niobium silicide (Nb$_{3}$Si) (I$\bar{4}$, No. 82), (231) facet
functional: DFT (r2SCAN)
surface energy: 2.5 J/m²

cadmium orthoborate (011) (P$\bar{1}$, No. 2)
functional: DFT (r2SCAN)
surface energy: 0.6 J/m²

zinc-blende FeN (F-43m), (111) surface, no spin
functional: DFT (r2SCAN)
surface energy: 1.6 J/m²

calcium pyrovanadate (001) (P$\bar{1}$, No. 2)
functional: DFT (r2SCAN)
surface energy: 0.6 J/m²

beta-thallium(I) orthovanadate (110)
functional: DFT (r2SCAN)
surface energy: 0.3 J/m²

Mn2Ga2Ge (C2/m), (010) surface
functional: DFT (r2SCAN)
surface energy: 1.0 J/m²

Sc$_{3}$Mg$_{4}$Al intermetallic (Immm, No. 71), (001) facet
functional: DFT (r2SCAN)
surface energy: 0.9 J/m²

Mn2FeGeN (P4/mmm), (111) surface
functional: DFT (r2SCAN)
remark: perhaps lowered by a distortion
surface energy: 1.3 J/m²

Ga$_{5}$As$_{3}$Te$_{3}$ (100) (Pmm2, No. 25)
functional: r2SCAN+rVV10
surface energy: 0.6 J/m²

4H-carborundum (20$\bar{2}$1)
functional: DFT (r2SCAN)
remark: may be polar
surface energy: 3.5 J/m²
experiment: SiC (phase not stated): mean surface energy = 2.8 J/m² (ceramic)

manganese iron boride (Mn$_{2}$Fe$_{21}$B$_{6}$) (Fm$\bar{3}$m, No. 225), (111) facet
functional: DFT (r2SCAN)
surface energy: 2.5 J/m²

cobalt germanide (Co$_{3}$Ge$_{2}$) (R$\bar{3}$m, No. 166), (10$\bar{1}$1) facet
functional: DFT (r2SCAN)
surface energy: 1.4 J/m²

barium manganese oxide (BaMn$_{2}$O$_{4}$) (P2$_{1}$/m, No. 11), (010) facet
functional: r2SCAN+rVV10
surface energy: 0.6 J/m²

ordered Cs$_{0.25}$K$_{0.75}$ (20$\bar{2}$1) (P6$_{3}$/mmc, No. 194)
functional: r2SCAN+rVV10
surface energy: 0.1 J/m²

Co$_{2}$TaGa intermetallic (Fm$\bar{3}$m, No. 225), (211) facet
functional: DFT (r2SCAN)
surface energy: 2.9 J/m²

lead tin telluride (Pb$_{3}$SnTe$_{4}$) (R$\bar{3}$m, No. 166), (01$\bar{1}$8) facet
functional: r2SCAN+rVV10
surface energy: 0.3 J/m²

LaMgCu$_{2}$ intermetallic (P6$_{3}$/mmc, No. 194), (10$\bar{1}$3) facet
functional: DFT (r2SCAN)
remark: perhaps lowered by a distortion
surface energy: 1.0 J/m²

Ag3Sn2Te4 (C2/c), (010) surface
functional: r2SCAN+rVV10
surface energy: 0.4 J/m²

strontium zinc oxide (Sr$_{2}$Zn$_{3}$O$_{5}$) (Immm, No. 71), (011) facet
functional: DFT (r2SCAN)
remark: may be polar
surface energy: 1.5 J/m²

calcium zirconium nitride (Ca$_{4}$ZrN$_{4}$) (P$\bar{1}$, No. 2), (01$\bar{1}$) facet
functional: DFT (r2SCAN)
surface energy: 1.1 J/m²

Zr2Be2Pb (P4/mbm), (201) surface
functional: DFT (r2SCAN)
surface energy: 1.6 J/m²

SnGe2Si (I-42d), (111) surface
functional: DFT (PBEsol)
remark: may be polar
surface energy: 1.0 J/m²

Ca$_{3}$Ga$_{11}$ intermetallic (Immm, No. 71), (100) facet
functional: DFT (r2SCAN)
surface energy: 0.8 J/m²

barium lanthanum gallium oxide (BaLaGaO$_{4}$) (P2$_{1}$2$_{1}$2$_{1}$, No. 19), (011) facet
functional: DFT (r2SCAN)
surface energy: 1.0 J/m²